Simulation summary

Task: estimate the r²SCAN result for Be3Zr2O7 (P-421m).
Answer: magnetic moment 0.00 μB per atom

Q: What does r²SCAN+rVV10 give for Cu2Ge2Te3 (P63/mmc)?
A: The magnetic moment is 0.00 μB per atom.

Q: What does r²SCAN give for LiNbFe2SiP (P4/nmm) (remark: the magnetic order is undecided)?
A: The magnetic moment is 0.85 μB per atom.

Task: estimate the r²SCAN+rVV10 result for HgInSbTe (Cmmm).
Answer: magnetic moment 0.00 μB per atom

Task: estimate the r²SCAN result for FrRb2As (Cmcm).
Answer: magnetic moment 0.00 μB per atom

Task: estimate the r²SCAN+rVV10 result for AgSbTeSe (P3m1).
Answer: magnetic moment 0.00 μB per atom

Task: estimate the r²SCAN result for AlGe5 (Imm2).
Answer: magnetic moment 0.00 μB per atom

Q: What does r²SCAN give for AgZn5C3 (P-1)?
A: The magnetic moment is 0.00 μB per atom.

Q: What does HSE06 give for α-FePO4 (P3121)?
A: The magnetic moment is 0.00 μB per atom.

Q: What does r²SCAN+rVV10 give for AsF3 (Pna21)?
A: The magnetic moment is 0.00 μB per atom.

Q: What does r²SCAN+rVV10 give for BeGaSiP3 (P222)?
A: The magnetic moment is 0.00 μB per atom.

Q: What does r²SCAN+rVV10 give for Au2(O2)F6 (C2/m)?
A: The magnetic moment is 0.00 μB per atom.

Task: estimate the r²SCAN+rVV10 result for Sn2BiF (P1).
Answer: magnetic moment 0.00 μB per atom

Task: estimate the r²SCAN result for CoNi6Ga (P4/mmm).
Answer: magnetic moment 0.66 μB per atom

Task: estimate the r²SCAN result for Ti4RuGe (P-3m1) (remark: the magnetic order is undecided).
Answer: magnetic moment 0.00 μB per atom

Q: What does r²SCAN give for CsKCoH3 (Pnnm) (remark: the magnetic order is undecided)?
A: The magnetic moment is 0.19 μB per atom.